Computed values

compound, symmetry, case, theory, remark, result
HfSiO4, I41/amd, "F on O's site, with the pure elements as reservoirs", HSE, not checked against measurements, ΔHf (EF = E_VBM + Eg/2) 0.37 eV; stable charge state q at midgap EF 1 e; ΔEf(q = +1) with the Fermi energy at the VBM -3.24 eV; ΔEf(q = -1) with the Fermi energy at the VBM 7.75 eV
"aqueous conversion of [NbO(OH)(H2O)4]²⁺ (distorted octahedral, singlet) to [Nb(OH)3(H2O)3]²⁺ (octahedral, singlet)", -, liquid water as the balancing species, LC-ωPBE-D3(BJ)/SMD//B3LYP-D4 with no outer waters, not checked against measurements, standard ΔG at 25 °C 7.0 kJ/mol